Computed values

formula	space group	system	functional	DOS within ~0.4 eV of E_F [states/eV per atom]
Al3Co2Ti3	P-62m, no. 189	-	DFT (r2SCAN)	0.531
Al4In2N3P3	Cm, no. 8	Se dopant on a P site (next to 2 Al and 2 In), 8.33% Se doping	HISS	0.059